First-principles data

crystal	symmetry	case	theory	calculated smallest direct gap [eV]
MgZn5S5Se	P3m1	at the lattice parameters of CdZn5S5Se	DFT-PBEsol	1.525